compound & symmetry & case & theory & remark & result \\
\hline
MgCdSe$_{2}$ & #8 & - & LDA & - & E$_{form}$ -0.85 eV/atom \\
TiRu$_{4}$ & #87 & - & PET-MAD-S 1.6 (machine-learned potential) & - & lowest optical phonon frequency at Γ (imaginary shown as negative) 119.2 1/cm \\
CdHgSeTe & #156 & - & r2SCAN & - & lowest optical phonon frequency at Γ (imaginary shown as negative) 18.74 1/cm \\
Ta3VRh4 & I4/mmm & - & LDA & doubtful: it includes the strain energy of another functional's geometry & E$_{form}$ -0.43 eV/atom \\
CsKLi$_{2}$ZrSe$_{4}$ & #3 & -1% uniaxial strain along [100] & PBEsol & - & total energy per atom referenced to zero strain 0.281 meV per atom; uniaxial stress (tension positive) -0.305 GPa \\
LaYO$_{3}$ & #156 & -2.25% biaxial strain in the (0001) plane & PET-OMat-S (machine-learned potential) & - & κ$_{l}$,avg (300 K) 4.156 W/mK; phonon thermal conductivity κ$_{ph}$ in the plane normal to c at room temperature 4.158 W/mK; phonon thermal conductivity along the c-axis at room temperature 4.153 W/mK; direction-averaged lattice contribution to the thermal conductivity at room temperature with every element isotopically pure 4.157 W/mK \\
InSbO$_{4}$ & #82 & - & r2SCAN & doubtful: it relaxed to a cell whose proportions differ from the given one's by over 8% & lowest optical phonon frequency at Γ (imaginary shown as negative) 111.4 1/cm \\
In$_{4}$Bi & #164 & -0.8% uniaxial strain along [1-100] & r2SCAN & - & lowest optical phonon frequency at Γ (imaginary shown as negative) 14.66 1/cm \\
La$_{2}$Pd$_{4}$PtAu$_{3}$Ag$_{2}$ & #6 & - & PET-MAD-S 1.6 (machine-learned potential) & - & bulk elastic modulus 105 GPa \\
K$_{2}$MgSnS$_{4}$ & #121 & - & r²SCAN+D3(BJ)-ATM & without LO-TO splitting & highest phonon wavenumber at q = 0 (without LO–TO splitting) 379 1/cm \\
Cd2ZnSe2Te & I-4m2 & - & HSE06 & - & E$_{form}$ -0.70 eV/atom \\
CsRbLi$_{2}$Br$_{2}$Cl$_{2}$ & #38 & - & PET-OMat-S (machine-learned potential) & doubtful: the cell and its end members may not have kept one structure & energy relative to the composition-weighted average of CsRbLi$_{2}$Br$_{4}$ and CsRbLi$_{2}$Cl$_{4}$ in their Amm2 forms 17.84 meV per atom \\
TaVB$_{4}$ & #71 & - & r²SCAN+SOC & - & average DOS within approximately ±0.2 eV of the Fermi level 0.379 states/eV per atom \\
K$_{2}$CdSnS$_{4}$ & #5 & +1.6% uniaxial strain along [010], other dimensions held & RS-DDH & - & calculated lowest direct bandgap 3.578 eV \\
TiGeSi$_{2}$O$_{8}$ & #71 & -0.8% biaxial strain in the (001) plane & r²SCAN+D3(BJ) & - & volume per atom 8.6 Å³/atom \\
CsGaCdBr$_{6}$ & #149 & on the lattice of CsScCdBr6 & mBEEF & - & calculated lowest direct bandgap 2.997 eV \\